DFT results

| compound | symmetry | system | functional | mean transverse strain ε_trans [%] |
|---|---|---|---|---|
| CrN2Ti | P4/mmm | +1.2% [001] uniaxial strain | DFT (PBEsol) | -0.190 |
| MnCoNi6 | P4/mmm | -1.5% uniaxial strain along [001] | DFT (PBE) | 0.555 |